crystal  space group  case  theory  remark  result
ordered W$_{2.5}$Mo$_{2.5}$Ge$_3$  P1  W$_{\mathrm{Mo}}^{×}$ defect (6-fold site), calculated in a cell of 32 atoms  SOGGA  -  density of states within about 0.4 eV of the Fermi level 0.649 states/eV per atom
Ir$_2$TaTi$_5$  P$\bar{4}$m2  Ir$_{\mathrm{Ti}}^{×}$ defect (site 1 of 2), calculated in a cell of 32 atoms  r2SCAN  -  density of states within about 0.4 eV of the Fermi level 0.993 states/eV per atom
Fe3Co5  I4/mmm  -  AM05  doubtful: it includes the strain energy of another functional's geometry  energy of formation 0.0 eV per atom
GaPd$_{14}$Mn  P4/mmm  H$_{\mathrm{i}}^{×}$ defect, 32-atom supercell, referenced to the pure elements  PBEsol  -  defect formation energy -0.3 eV
Mo2CSi  P-6m2  neutral Si vacancy, 36-atom cell, from the pure elements  r2SCAN+SOC  -  defect formation energy 1.5 eV
Zr3Ti5N8  F222  P substituting for N (site 2 of 5), 1 in 16  r2SCAN+rVV10  -  density of states within about 0.4 eV of the Fermi level 0.415 states/eV per atom
Ti24Al8C15P  P3m1  -  PBEsol  -  density of states within about 0.4 eV of the Fermi level 0.335 states/eV per atom
Zn$_2$PdZr$_3$  P4/mmm  V$_{\mathrm{Pd}}^{×}$ defect, 24-atom supercell, referenced to the pure elements  OFR2  doubtful: it includes the strain energy of another functional's geometry  defect formation energy 2.3 eV
In$_5$PdY$_3$  P31m  Pd$_{\mathrm{i}}^{×}$ defect, 27-atom supercell, referenced to the pure elements  r2SCAN  -  defect formation energy 0.5 eV
(010)-oriented Zr$_5$C$_4$N surface  Immm  7.0-Å-thick slab  r2SCAN  -  surface energy 1.7 J/m²
Cd$_3$Pb$_4$SeTe$_6$  P$\bar{1}$  Te$_{\mathrm{Pb}}^{×}$ defect (next to 1 Se and 5 Te), calculated in a cell of 28 atoms  r2SCAN  -  mean outward shift of the defect site's first shell of neighbours 0.014 Å; largest shift of a host atom 0.491 Å
(10$\bar{1}$0)-oriented GaAg$_2$Ca surface  R$\bar{3}$m  3.9-Å-thick slab  HISS  -  work function 3.3 eV
(010)-oriented PtSeTe surface  P2$_1$/m  9.8-Å-thick slab  HSE06  doubtful  density of states within about 0.2 eV of the Fermi level 0.252 states/eV per atom
niobium subcarbide  P$\bar{3}$m1  Mn$_{\mathrm{Nb}}$ defect, on 1 of 18 sublattice sites  MS-PBEl  -  density of states within about 0.4 eV of the Fermi level 0.451 states/eV per atom; spin polarisation near the Fermi level -0.04 %; largest spin moment on one atom 3.096 μB
radium telluride  Fm$\bar{3}$m  -  PBEsol+SOC  -  theoretical band gap 1.5 eV
Ir4Bi4Te3S  R3  -  PET-OMAD-S (machine-learned potential)  -  transverse speed of sound in a polycrystal 2.231 km/s; elastic Debye temperature 262.8 K